Computed values

When Ge2Si3C3Sn2 (#160) is calculated with rev-vdW-DF2, the E_form is 0.32 eV atom⁻¹. We ran SevenNet-l3i5 (machine-learned potential) on Sr2HfRuO6 (C2/m) and found that its E_form is -2.58 eV atom⁻¹. When ErEu2Rh2Ge2 (#57) is calculated with PBE+U, the E_form is -0.73 eV atom⁻¹. We ran r²SCAN on BaSrHfTiO6 (#47) (remark: doubtful: it includes the strain energy of another functional's geometry) and found that its E_form is -3.57 eV atom⁻¹. When PbMgSe2 (#156) is calculated with PET-MAD-S 1.6+D3(BJ) (machine-learned potential), the E_form is -0.91 eV atom⁻¹. We ran PBE+D3(BJ)+SOC on 4H-SnS2 (#186) (remark: doubtful: it includes the strain energy of another functional's geometry) and found that its E_form is -0.52 eV atom⁻¹. In the lab, SnS2 (P-3m1) shows a formation enthalpy of -167 kJ/mol (298 K). When ordered Cd0.8Mg0.2Se (#119) is calculated with GGA-PBEsol, the E_form is -0.69 eV atom⁻¹. We ran PET-OMat-S (machine-learned potential) on ScInAlN3 (#156) and found that its E_form is -0.89 eV atom⁻¹. We ran GGA-PBEsol on YSc2In2N5 (#8) and found that its E_form is -1.12 eV atom⁻¹. When PbSiC2 (#25) is calculated with rev-vdW-DF2, the E_form is 0.84 eV atom⁻¹. We ran PET-OMat-S (machine-learned potential) on Ga2AlBN4 (#160) and found that its E_form is -0.67 eV atom⁻¹. When Ti4Al2CN (P-3m1) is calculated with GGA-PBE (remark: doubtful: it includes the strain energy of another functional's geometry), the E_form is -0.96 eV atom⁻¹. We ran PBEsol+SOC on AuPAsI (#25) (remark: doubtful: it includes the strain energy of another functional's geometry) and found that its E_form is 0.28 eV atom⁻¹. We ran rev-vdW-DF2 on Al4C2Ge (#160) and found that its E_form is 0.09 eV atom⁻¹. We ran rVV10 on GeSc2Se2Te2 (R-3m) and found that its E_form is -0.31 eV atom⁻¹. When ScAgOSe (I41md) is calculated with GGA-PBEsol, the E_form is -1.41 eV atom⁻¹. We ran SevenNet-0+D3(BJ) (machine-learned potential) on ordered In0.25Ga0.75Se (#156) and found that its E_form is -0.54 eV atom⁻¹. We ran DFT-LDA on ordered Si3.5Ge1.5C2 (#160) and found that its E_form is 0.20 eV atom⁻¹. We ran optB88-vdW on a 2D sheet of Ti2W2MoS10 (remark: doubtful: it includes the strain energy of another functional's geometry) and found that its E_form is -1.07 eV atom⁻¹. When RuSi (#187) is calculated with GGA-PBEsol, the E_form is -0.55 eV atom⁻¹. Experimentally, RuSi (phase not stated) has a formation enthalpy of -67 kJ/mol, or -0.347 eV/atom (298 K). We ran GGA-PBEsol on SmRh2InBi (#107) and found that its E_form is -0.39 eV atom⁻¹. When ordered In0.5Al0.5Te (#166) is calculated with r²SCAN, the E_form is -0.35 eV atom⁻¹. We ran SevenNet-0 (machine-learned potential) on LuYAl2O6 (P-3m1) and found that its E_form is -3.31 eV atom⁻¹. When Mg2CrB6 (#191) is calculated with WC (remark: doubtful: it includes the strain energy of another functional's geometry), the E_form is -0.23 eV atom⁻¹.